When a Sn-on-Si substitution next to Na in an interstitial position in low quartz (silica) (charge 0, spin 1/2, about C1 symmetry, nucleus: Sn with 4 O at 1.99 to 2.05 Å, part of the defect and with the most spin) is calculated with HSE06 (remark: the isotropic part lacks core polarization), the isotropic component of the tin-119 hyperfine tensor is -14343 MHz and the A_dip(¹¹⁹Sn) (A∥ = A_iso + 2A_dip) is -229 MHz.